Calculated properties

When near-interfacial O_i defect in an a-Al2O3/a-InGa3Zn2O8 stack (6.4 Å into the amorphous InGa3Zn2O8 from interface 2, bonded to 1 O at charge +2, bonded to 1 Ga + 2 In + 1 Zn at charge -2) is calculated with TASK (remark: one site in one model; the glass itself may hold the carrier; the same calculation in HSE06 missed its lab check), the defect level (+2/+1) above EV of a-InGa3Zn2O8 is 0.30 eV.